{"compound": "chalcopyrite CdGeP2", "space_group": "I-42d", "method": "AMSET without the carriers' screening of phonons (r2SCAN's bands fitted to HSE06's, with spin-orbit coupling)", "fraction of hole scattering due to polar phonons in the pure crystal at 300 K [%]": 95, "thermoelectric power factor (PF) anisotropy ratio, best/worst axis, with hole doping optimized for the best axis (AMSET, T = 300 K)": 1.2, "maximum p-type power factor along the best axis at 300 K from AMSET [μW/(cm K²)]": 14.0, "σ (p = 10¹⁹ cm⁻³, 300 K, AMSET) [S/cm]": 220, "AMSET-calculated mobility at 300 K for a hole concentration of 10¹⁹ cm⁻³ [cm2/V·s]": 137}